r2SCAN run on ClO3SmTi [No. 12] finished: centroid of the Sm-projected phonon DOS = 133 cm⁻¹, centroid of the Ti-projected phonon DOS = 299 cm⁻¹, centroid of the O-projected phonon DOS = 433 cm⁻¹, centroid of the Cl-projected phonon DOS = 167 cm⁻¹
r2SCAN run on Sr2Si2O5(OH)2·H2O [No. 43] finished: centroid of the Sr-projected phonon DOS = 139 cm⁻¹, centroid of the H-projected phonon DOS = 1634 cm⁻¹, centroid of the Si-projected phonon DOS = 585 cm⁻¹, centroid of the O-projected phonon DOS = 461 cm⁻¹